Simulation summary

single Au adatom on W(110) with both in-plane lattice constants reduced by 3% by RPBE (remark: the same calculation in r2SCAN+rVV10 missed its lab check on metal adatoms) => adsorption energy referenced to the isolated gas-phase atom (negative if bound) -3.116 eV
vitreous SrTiO3, reaction Sr-O + H2 → Sr-H + H-O of one molecule with one Sr-O bond, at one 2.54 Å bond picked for a low transition state, with the attacked Sr bonded to 7 O, and the leaving O to 1 Ti and 3 Sr at angles of 100°, 104° and 146° to the bond by PBE0-D3(BJ) on r²SCAN+rVV10 geometries (remark: not checked against measurements; a learned potential made the glass; other bonds change too; the search is unsure in glasses with a metal) => E(pre-reaction complex) − E(empty glass) − E(free molecule) -0.08 eV
NiF2(110) surface, reaction Ni* + 2 F* + Si(CH3)3(OCH3)(g) → Ni vacancy + NiF(OCH3)(g) + SiF(CH3)3(g) at a top Ni atom (originally bonded to 5 F), 1.20 nm² cell by r²SCAN+rVV10 (remark: this method missed its lab check on which materials etch) => overall reaction energy per atom removed 5.13 eV
ScI3 adsorbate on the Al3Sc(111) slab with mixed Al–Sc termination and a pre-existing adlayer of 5.2 C2H5 units per nm², 1.16 nm² cell by rev-vdW-DF2 (remark: this method missed its lab check on clean surfaces) => surface binding energy of the adsorbate, Eb (negative if bound) -1.39 eV
MFM capacitor at 0 V (ferroelectric: tetragonal P4mm BaTiO3 (001), both electrodes: Pt (001)), 17 cation planes thick, ending in TiO2, fcc Pt strained to fit the film, abrupt single-domain model, with Al in place of all the outermost cations at its top interface, polarized toward the top interface, reached by spontaneous reversal from the opposite polarity by RPBE on r²SCAN+rVV10 geometries (remark: not checked against measurements; carriers spilled into the film in r2SCAN+rVV10, so barriers and fields reflect a pinned band edge, not the interface) => out-of-plane E-field in the film (negative if depolarizing) -1.4 MV/cm
non-crystalline Ga-Zn oxide of metal composition Ga:Zn = 1:5, O atom (bonded to 4 Zn; 2.99 Å from the defect) at an O vacancy with one H 2.1 Å away (charge -1; as H on metal; the missing O was bonded to 1 Ga and 2 Zn; the metals nearest to the vacant site are Ga at 1.4 Å, Zn at 1.7 Å, Zn at 1.7 Å, Zn at 2.9 Å and Ga at 3.2 Å) by LAK on r²SCAN geometries (remark: such values missed their lab check; a learned potential made the glass; metals trap two of the electrons, and in HSE06 such forms are almost never as stable as charge +1) => ¹⁷O NMR quadrupolar coupling parameter C_Q -1.66 MHz
non-crystalline In-Ga oxide of metal composition In:Ga = 1:5, Ga atom (with a share of the trapped electrons; neighbours O at 1.91, 1.92, 1.99 and 2.01 Å; nearest metal Ga at 2.80 Å; 1.83 Å from the defect) at an O vacancy holding one H (charge -1; as H on metal; the missing O was bonded to 4 Ga; nearest metals Ga at 1.4 Å, Ga at 1.8 Å, Ga at 2.3 Å, Ga at 2.5 Å and Ga at 3.3 Å) by LAK ΔSCF on r²SCAN geometries (remark: not checked against measurements; a learned potential made the glass; it may ionize in a larger cell; metals trap two of the electrons, and in HSE06 such forms are almost never as stable as charge +1; without the cell's charged background, about 0.2 eV higher per unit of positive charge) => Ga 2p XPS binding energy shift vs. the mean over Ga atoms in the defect-free film -0.89 eV
gas-phase ion-pair formation e⁻ + Te(NMe2)2 → Te(NMe2)⁻ + NMe2⁺ (rearranged) + e⁻ by CCSD(T)//ωB97X-D3(BJ) (remark: not checked against measurements) => Eth (thermochemical, 0 K) 5.91 eV
the gas-phase ligand exchange IrHF5 + SiH4 → IrH2F4 + SiH3F by ωB97X-D3(BJ) (remark: a species has a lower, rearranged form) => Ir-H bond length in the first product (bond formed by the reaction) 1.54 Å, Mayer bond order of the first product's new iridium–hydrogen bond 0.81, net atomic charge of Ir in the first product by Hirshfeld partitioning 0.66 e
gas-phase abstraction Ru(MeCp)2 + CH3 → Ru(cyclo[C(CH2)CHCHCHCH])(MeCp) + CH4 by ωB97X-D3(BJ) => entropy of reaction at 298 K and 1 bar -0.7 J/(mol K), ΔZPVE from reactants to products 3.2 kJ/mol
amorphous oxide with a metal composition of In:Ga:Zn = 1:1:4, Ga atom (bonded to 4 O and 1 H; to 5 O without the defect; 1.85 Å from the defect) at an O vacancy with one H 3.8 Å away (charge -1; as H on metal; the missing O was bonded to 1 In, 1 Ga and 2 Zn; the metals nearest to the vacant site are Zn at 1.6 Å, In at 1.6 Å, Zn at 2.1 Å, Zn at 2.4 Å and Ga at 2.9 Å) by DFT-r2SCAN (remark: not checked against measurements; a learned potential made the glass; it may ionize in a larger cell; metals trap two of the electrons, and in HSE06 such forms are almost never as stable as charge +1; without the cell's charged background, about 0.2 eV higher per unit of positive charge; with the core hole its sign may differ) => Ga 1s binding energy shift without final-state effects, relative to the Ga average in the defect-free film -0.07 eV, initial-state Ga 1s core-level shift (CLS) from the same atom's binding energy in the pristine structure 0.07 eV
C adatom on Ir(111) precovered with 3.9 N atoms per nm², 1.03 nm² cell by rev-vdW-DF2 (remark: this method missed its lab check on clean surfaces) => formation energy ΔEf with respect to gaseous CH4 and H2 2.02 eV, change in E_ads with respect to the pristine surface (positive = less strongly bound) 0.64 eV